Pt6 Sb1 Sc1 (space group P4/mmm)
functional: r²SCAN
average interband contribution to Im(ε) in the 800–2500 nm range: 32

Cs1 Fe1 O5 Rb5 Zn1 (space group Cm)
functional: r2SCAN+U
electron effective mass m$_{e}$* along the b direction: 0.43 m0
m$_{e}$* at 10° from [101]: 0.44 m0
m$_{e}$* at 8° from [10$\bar{1}$]: 0.56 m0

Cr1 S2 (space group Fd$\bar{3}$m)
functional: r²SCAN
magnitude of C$_{Q}$(S): 3.00 MHz
highest S NQR frequency: 1.50 MHz

Ba2 Pd1 Pt4 Sb3 (space group P$\bar{4}$m2)
functional: r²SCAN
shortest Pt–Sb bond length: 2.64 Å
shortest Pd–Pt bond length: 2.70 Å
shortest Ba–Pd bond length: 3.48 Å

Ce6 O12 Ta1 (space group R$\bar{3}$)
functional: r2SCAN+U
per-atom electron population of the occupied O(2p) states: 4.8
oxygen 2p band centre (filled states only, Fermi level at zero): -4.19 eV

Y3ScO (space group Pm-3m)
functional: r²SCAN
average volume per atom: 23 Å^3/atom

Ba1 O4 U1 (space group Pbcm)
functional: r²SCAN
per-atom electron population of the occupied Ba(5p) states: 5.9
normalized first moment of the occupied Ba 5p projected density of states about the VBM: -10.43 eV
per-atom electron population of the occupied U(6d) states: 1.7
normalized first moment of the occupied U 6d projected density of states about the VBM: -3.03 eV
per-atom electron population of the occupied U(5f) states: 2.5
normalized first moment of the occupied U 5f projected density of states about the VBM: -1.70 eV

Bi1 Gd1 O8 V2 (space group I$\bar{4}$m2)
functional: r²SCAN
saturation magnetisation μ_0M_s: 0.48 T

Ba2 Fe2 O5 (space group C2/c)
functional: r2SCAN+U
stiffness coefficient c$_{11}$: 132 GPa
stiffness coefficient c$_{12}$: 64.3 GPa
stiffness coefficient c$_{13}$: 70.0 GPa
stiffness coefficient c$_{22}$: 104 GPa
stiffness coefficient c$_{23}$: 44.6 GPa
stiffness coefficient c$_{33}$: 128 GPa

F6 Fr2 Rb1 Ru1 (space group Fm$\bar{3}$m)
functional: HSE06
computed lowest direct bandgap: 2.66 eV

Bi1 In3 Se6 (space group P2$_{1}$/m)
functional: r2SCAN+rVV10
stiffness coefficient c$_{46}$: -1.3 GPa

Cl5 F1 Os1 Rb2 (space group I4mm), 189Os Mössbauer spectrum
functional: r2SCAN+rVV10
Os isomer shift relative to a ¹⁸⁹Ir source: 0.93 mm/s